Simulation summary

Ca3PbF8 (Pm-3m) by DFT-HSE06 → magnetic moment 0.00 μB per atom
Rb3TlCl4 (R-3m) by r2SCAN+rVV10 → magnetic moment 0.00 μB per atom
Zn4TeS3 (P-43m, no. 215) by DFT-r2SCAN → magnetic moment 0.00 μB per atom
titanium tin carbide MAX phase (P6_3/mmc, no. 194) by DFT-PBEsol → magnetic moment 0.00 μB per atom
iridium dioxide (P4_2/mnm, no. 136) by DFT-r2SCAN → magnetic moment 0.00 μB per atom
ZrMnSi (Pnma, no. 62) by DFT-r2SCAN → magnetic moment 0.00 μB per atom
cadmium borohydride (P-4n2, no. 118) by DFT-r2SCAN → magnetic moment 0.00 μB per atom
CaSb2O4 (C2/m, no. 12) by r2SCAN+rVV10 → magnetic moment 0.00 μB per atom
Re2BeB (Cmcm, no. 63) by DFT-r2SCAN → magnetic moment 0.00 μB per atom
NaLi2PdH3 (P4/mmm, no. 123) by DFT-PBEsol → magnetic moment 0.00 μB per atom
alpha-titanium nitride bromide (Pmmn, no. 59) by rev-vdW-DF2 → magnetic moment 0.00 μB per atom
Cs2NaSbSe4 (I-42m, no. 121) by DFT-PBEsol → magnetic moment 0.00 μB per atom
Ba5Ca3Nb9O27 (Cmm2, no. 35) by DFT-r2SCAN → magnetic moment 0.00 μB per atom
GeSb2 (Pnma, no. 62) by DFT-r2SCAN → magnetic moment 0.00 μB per atom
Ba2ThPoO6 (R-3, no. 148) by DFT-r2SCAN → magnetic moment 0.00 μB per atom
Si10N13 (P-6) by r2SCAN+rVV10 → magnetic moment 0.00 μB per atom
LaPdO2 (P4/mmm) by DFT-r2SCAN → magnetic moment 0.00 μB per atom
Tl2(C3H6)(B12H12) (P1, no. 1) by r2SCAN+rVV10 → magnetic moment 0.00 μB per atom
tellurium disulfide (P-3m1, no. 164) by DFT-r2SCAN → magnetic moment 0.00 μB per atom
LaSiAsO6 (P312, no. 149) by DFT-r2SCAN → magnetic moment 0.00 μB per atom
YSiBr (P-3m1) by rev-vdW-DF2 → magnetic moment 0.00 μB per atom
Li3NH(NH2) (Pm) by r2SCAN+rVV10 → magnetic moment 0.00 μB per atom
beryllium titanate (C2/m, no. 12) by DFT-r2SCAN → magnetic moment 0.00 μB per atom
Li4Au2InSn (R3m, no. 160) by DFT-r2SCAN → magnetic moment 0.00 μB per atom
Cu9Ga13S24 (P-4) by HSE06+D3 → magnetic moment 0.00 μB per atom
Zr5Al3 (P6_3/mcm, no. 193) by r2SCAN+rVV10 → magnetic moment 0.00 μB per atom
sodium bromate (P2_13, no. 198) by DFT-r2SCAN → magnetic moment 0.00 μB per atom
ZnFe7O8 (P-1, no. 2) by r2SCAN+U → magnetic moment 0.25 μB per atom
AlICl6 (C2, no. 5) by rev-vdW-DF2 → magnetic moment 0.00 μB per atom
LiHg2GaSe4 (I-4, no. 82) by r2SCAN+rVV10 → magnetic moment 0.00 μB per atom
calcium sulphate (I4_1/amd, no. 141) by DFT-r2SCAN → magnetic moment 0.00 μB per atom
IrTe (P6_3/mmc, no. 194) by r2SCAN+rVV10 → magnetic moment 0.00 μB per atom